DFT results

[WO3(C2H4NO2)(C2H5NO2)]⁻(aq), distorted octahedral, singlet, ligand bound by 1 amine N and 2 carboxyl O, protonated at amine N; ligand, in any protonation state: glycinate by B3LYP-D4/C-PCM with no outer waters => bond distance d(N–H) for the H with the most positive atomic charge 1.027 angstrom, vibrational zero-point energy 424.7 kJ/mol, tungsten coordination number (CN) 6